First-principles data

When the (111) surface of molybdenum(IV) oxide (Fm-3m, #225) (8.5-Å-thick slab) is calculated with GGA-PBEsol (remark: doubtful), the vacuum work function is 4.74 eV. When MoO2 (P21/c) is measured, the work function is 5.9 eV (photoemission spectroscopy). We ran GGA-PBEsol on the (11-20) surface of RbLiHgF6 (P312) (10.8 Å film) and found that its average nearest-neighbor distance is 1.988 angstrom, its height difference between the highest and lowest nuclei in the film is 11.15 angstrom and its shortest interatomic contact is 1.759 angstrom. When the (110) surface of Ti2Nb3N5 (I4/mmm, #139) (8.6-Å-thick slab) is calculated with SevenNet-0 (machine-learned potential), the γ_surf is 0.90 J/m^2. When a neutral missing sodium atom (VNa) in NaAu3ZrTe4 (P-43m, #215) (supercell size: 36 atoms, reference: pure elements) is calculated with AM05 (remark: doubtful: it includes the strain energy of another functional's geometry), the E_f is 1.32 eV. When a neutral missing aluminum atom (VAl) (next to 1 As and 3 Sb) in In3Al3As2Sb4 (Cm, #8) (supercell size: 36 atoms) is calculated with GGA-PBEsol (remark: doubtful: it relaxed to a cell whose proportions differ from the given one's by over 8%), the calculated electronic gap between occupied and empty levels is 0.000 eV. We ran HSE on the (10-10) surface of Fr2HCl (R-3m, #166) (8.2-Å-thick slab) and found that its ionization potential is 3.42 eV. When a neutral missing chlorine atom (VCl) (next to 1 Cd and 2 Mg) in a sheet of MgCd2Cl6 (supercell size: 27 atoms) is calculated with r²SCAN (remark: doubtful), the ionization potential is 5.34 eV. We ran r²SCAN on RbInTe (P2_1/m, #11) and found that its volume is 39.7 A^3/atom. When CuAlSnSe4 (I-4, #82) is calculated with DD-RSH-CAM, the calculated largest gap near E_F is 1.964 eV and the calculated electronic gap between occupied and empty levels is 1.964 eV. In the lab, CuAlSnSe4 (tetragonal) shows a band gap of 1.9 eV. We ran r²SCAN on potassium at the barium position (KBa) in Ba2AuAg3Sn4 (C222, #21) (1 in every 6 substituted) and found that its density of states within about 0.4 eV of the Fermi energy is 0.452 states/eV per atom. When the (100) surface of Ti3Ga (Pmmn) (6.9 Å film) is calculated with MS-B86bl, the density of states within about 0.2 eV of the Fermi energy is 1.288 states/eV per atom. We ran r²SCAN+SOC on Sr2Rh3Sb4 (Fmmm, #69) (remark: doubtful: it includes the strain energy of another functional's geometry) and found that its enthalpy of formation is -0.69 eV per atom. We ran GW (G0W0 from r²SCAN) on a neutral aluminum antisite on the indium site (AlIn) (5-fold site) in In3AlO6 (P-6m2, #187) (supercell size: 30 atoms) and found that its calculated largest gap near E_F is 2.942 eV and its calculated electronic gap between occupied and empty levels is 2.942 eV. When the (10-10) surface of Y3NiGa3Si2 (P-62m, #189) (5.9-Å-thick slab) is calculated with HSEsol, the calculated energy band gap is 0.00 eV. We ran r²SCAN on Mg substituting for Ba in rhombohedral BaTiO3 (R3m) (1 in 9) (remark: doubtful: the result may have an error that comes from the set-up or the analysis) and found that its average bond length at the dopant site (12 nearest neighbors) is 2.776 angstrom. When the (110) surface of HfTi2Sb (Cmcm, #63) (7.6-Å-thick slab) is calculated with r²SCAN, the γ_surf is 2.07 J/m^2.